## P adlayer on the Si-terminated Mo₃Si(110) surface, lateral cell area: 1.35 nm²
optB88-vdW//rev-vdW-DF2 results
remark: not checked against measurements; at best metastable in rev-vdW-DF2
average formation energy per adsorbate with respect to PH₃ and H₂ gases, 17.7 adsorbates/nm²: -0.24 eV
average formation energy per adsorbate with respect to PH₃ and H₂ gases, 18.5 adsorbates/nm²: -0.19 eV

## CHC-covered Sc/Si-terminated ScSi(010) (c < a < b setting), lateral cell area: 1.16 nm²
r2SCAN+rVV10//rev-vdW-DF2 results
remark: not checked against measurements
average formation energy per adsorbate with respect to CH₄ and H₂ gases, 6.9 adsorbates/nm²: 3.75 eV